When P63/mmc ScAl3C3(0001) on P63/mmc InGaO3(10-10), fit 2 is calculated with r²SCAN+rVV10 with HSE06 band edges, the VBO (ScAl3C3 relative to InGaO3) is 3.40 eV and the CBO (ScAl3C3 relative to InGaO3) is 0.830 eV.
When the WC(10-10) (P-6m2)/SrZn2P2(10-11) (P-3m1) interface is calculated with r²SCAN+rVV10 with HSE06 band edges (remark: this method failed a lab check: a barrier's change between two metals on one substrate), the Schottky barrier Φ_n is 1.33 eV and the Schottky barrier Φ_p is 0.111 eV.
We ran r²SCAN+rVV10 with HSE06 band edges on the Ta2N(10-10) (P-31m)/HfZrO4(001) (P21) [ferroelectric hafnia (100)] interface (remark: this method failed a lab check: a barrier's change between two metals on one substrate) and found that its Schottky barrier Φ_n is 1.53 eV and its Schottky barrier Φ_p is 4.19 eV.
When VNi3(001) (I4/mmm) on a RuSi(100) (P213) substrate is calculated with r²SCAN+rVV10 (remark: this method failed a lab check: work of separation), the work of interfacial separation is 4.78 J m⁻².
We ran HSE06 with spin–orbit coupling on the ZnCdSe (Zn fraction 0.6875)/HgMgS (Hg fraction 0.5625) heterojunction (substrate: Zn0.6875Cd0.3125Se(001)) and found that its CBO (Hg0.5625Mg0.4375S relative to Zn0.6875Cd0.3125Se) is -0.599 eV, its VBO (Zn0.6875Cd0.3125Se relative to Hg0.5625Mg0.4375S) is 0.487 eV, its calculated E_g(Zn0.6875Cd0.3125Se) is 1.91 eV and its calculated E_g(Hg0.5625Mg0.4375S) is 1.80 eV.
When SrFI/arsenene bilayer is calculated with r²SCAN+rVV10 with HSE06 band edges (remark: this method failed a lab check: barrier for holes), the VBO (arsenene relative to SrFI) is 1.56 eV.
We ran r²SCAN+rVV10 with HSE06 band edges on the PtS(100) (P42/mmc)/Ge(111) (Fd-3m) heterojunction and found that its VBO (PtS relative to Ge) is -0.695 eV and its CBO (PtS relative to Ge) is 0.200 eV.
When LaMg on amorphous Al2O3 is calculated with r2SCAN (remark: a learned potential made the glass), the workfunction of the detached gate metal is 2.83 eV.
When SiSe2(010) (Ibam) on a KMnF3(100) (Pm-3m) substrate is calculated with r²SCAN+rVV10, the work of interfacial separation is 0.324 J m⁻², the shortest nearest-neighbor distance across the interface is 2.83 Å and the interface dipole is -0.648 eV.
When Mg2 O3 Zn1 (space group P-3m1) is calculated with r2SCAN, the formation energy is -2.51 eV per atom.
When the CeO2(110) (Fm-3m)/GaAs(110) (F-43m) heterojunction is calculated with r²SCAN+rVV10 with HSE06 band edges, the VBO (CeO2 relative to GaAs) is -2.63 eV and the CBO (CeO2 relative to GaAs) is -0.462 eV.
When Cu(111)/monoclinic tungsten trioxide-structured WO3(−101) is calculated with r²SCAN+rVV10 (remark: this method failed a lab check: a work of adhesion's change between two substrates), the work of separation (WoS) is 0.720 J m⁻², the work of adhesion (capped at twice the metal surface energy) is 0.717 J m⁻² and the Young's contact angle is 128 degrees.
We ran r²SCAN+rVV10 on Al(100) (Fm-3m) on a PtSn(10-10) (P63/mmc) substrate and found that its work of interfacial separation is 1.84 J m⁻², its shortest nearest-neighbor distance across the interface is 2.45 Å and its Φ(Al) − Φ(PtSn) is -0.249 eV.
When TiN on CdSe(10-10) is calculated with r²SCAN with HSE06 band edges (remark: this method failed a lab check: a barrier's change between two contacts on one III–V crystal; this method failed a lab check: a barrier's change between two nitrides or other such compounds on Si or Ge), the Schottky barrier Φ_n is -0.112 eV and the Schottky barrier Φ_p is 1.53 eV.
We ran r²SCAN+rVV10 on Pt2Si(100) (I4/mmm) on a Sr3P4(110) (Fdd2) substrate and found that its shortest nearest-neighbor distance across the interface is 2.39 Å and its interface dipole is 2.36 eV.
We ran r²SCAN+rVV10 on NiAl(110) on YOF(0001) (rhombohedral oxyfluoride structure) (remark: this method failed a lab check: a work of adhesion's change between two substrates) and found that its work of separation (WoS) is 0.420 J m⁻², its work of adhesion (capped at twice the metal surface energy) is 0.421 J m⁻² and its Young's contact angle is 142 degrees.
When FeS2(100) (Pa-3) on a SrTiO3(100) (Pm-3m) substrate is calculated with r²SCAN+rVV10, the work of interfacial separation is 0.900 J m⁻², the shortest nearest-neighbor distance across the interface is 2.60 Å and the interface dipole is -0.598 eV.
When P63/mmc Sr(10-11) on P-4m2 AlGaAs2(100) [zincblende (110)] is calculated with r²SCAN+rVV10 (remark: this method failed a lab check: work of separation), the work of interfacial separation is 1.51 J m⁻².
We ran r²SCAN+rVV10 on LaSe(100) (Fm-3m) on a Ru(10-10) (P63/mmc) substrate and found that its work of interfacial separation is 3.03 J m⁻², its shortest nearest-neighbor distance across the interface is 2.52 Å and its Φ(LaSe) − Φ(Ru) is -2.57 eV.
When MoSSe/antimonene bilayer is calculated with r²SCAN+rVV10 with HSE06 band edges (remark: this method failed a lab check: barrier for holes), the VBO (antimonene relative to MoSSe) is 0.697 eV.
We ran r²SCAN+rVV10 with HSE06 band edges on I41/amd TaBO4(110) on P63mc BeO(10-10) and found that its VBO (TaBO4 relative to BeO) is -2.15 eV and its CBO (TaBO4 relative to BeO) is -6.45 eV.
When MoSeS/PtSSe bilayer is calculated with r²SCAN+rVV10 with HSE06 band edges (remark: this method failed a lab check: barrier for holes), the VBO (PtSSe relative to MoSeS) is 0.252 eV.
We ran r²SCAN+rVV10 with HSE06 band edges on P-3m1 SnS2(0001) on R-3c Al2O3(0001) and found that its VBO (SnS2 relative to Al2O3) is -0.366 eV and its CBO (SnS2 relative to Al2O3) is -6.28 eV.
When Nb2C(100) (Pnma) on a TiN(100) (Fm-3m) substrate, coincidence cell 2 is calculated with r²SCAN+rVV10, the work of interfacial separation is 2.83 J m⁻², the shortest nearest-neighbor distance across the interface is 2.07 Å and the Φ(Nb2C) − Φ(TiN) is 0.762 eV.